Calculated properties

Within DFT (r2SCAN), Mg5S4Se [R3m] is found to have a D_calc of 2.335 g/cm³, an average nearest-neighbour interatomic distance of 2.460 Å, a cell length a of 4.042 Å, a cell length c of 49.56 Å and a mean Mg-site bond distance (CN = 4) of 2.477 Å.
CaLa2SnO6 [No. 146] was studied in MACE-MPA-0 (machine-learned potential), where its cell volume per atom equals 15 A^3/atom.
ordered Sn0.6Si0.4 [No. 44] (uniaxial [010] strain of +1%) was studied in DFT-PBEsol (remark: without LO-TO splitting), where its top zone-centre optical mode equals 376 cm⁻¹.
W3Zn [No. 223] (constrained to the Nb3Zn lattice) was studied in DFT-PBEsol, where its average nearest-neighbour interatomic distance equals 2.629 Å and its mean W-site bond distance (CN = 14) equals 2.967 Å.
Within DFT (r2SCAN), Pb5Mg2S5Se2 [No. 160] is found to have a cell volume per atom of 25 A^3/atom.
Cd3Hg2Zn2S7 [R3m] was studied in hybrid DFT (HSE06), where its computed VBM–CBM gap equals 1.4 eV.
Within MACE-MPA-0 (machine-learned potential), In3Tl3AlAs7 [No. 160] is found to have a formation energy of -0.1 eV per atom.
Within BEEF-vdW, Ag2ZnTiTe4 [No. 82] is found to have a softest optical mode frequency at q = 0 (negative if unstable) of 28.58 cm⁻¹.